- Mo (Im-3m), (001) surface, 9.5 Å film: GGA-PBE N(E) within ~0.2 eV of E_F 0.960 states/eV per atom
- AcN (P63mc), (10-10) surface, 3.7 Å film: PET-OMat-S (machine-learned potential) E_surf 0.6 J/m^2
- potassium hexafluorogermanate (K2GeF6) (P-3), neutral F_i, supercell of 27 atoms: revTPSS calculated widest band gap in the vicinity of the Fermi level 4.300 eV, calculated energy gap between occupied and unoccupied states 2.036 eV
- RuS2 (Pnnm), (100) surface, 11.3 Å film: GGA-PBEsol E_surf 2.0 J/m^2
- Ti2CoNiSi2 (Pmn21), neutral Ni-on-Ti antisite (site 2 of 2), 24-atom cell: GGA-PBE mean radial displacement of the defect's first coordination shell (positive outward) -0.022 Å, largest atomic shift in the host crystal 0.082 Å
- Al6C3SeS2 (P31m): HSEsol calculated lowest direct band-gap energy E_dir 2.728 eV
- ZnTi, slab model of the (110) surface, about 9 Å thick, with aluminum in place of the outermost zinc: GGA-PBE vacuum work function 4.6 eV
- ordered Ge0.5Si2.5N4 (Pm), C_N (site 6 of 8), 1 out of 16: GGA-PBEsol lattice parameter along the a axis 7.740 Å, b lattice parameter 2.958 Å, c-axis lattice parameter 7.722 Å, avg. dopant–NN distance (3 neighbors) 1.806 Å, relative variation of the volume per atom 1.302 %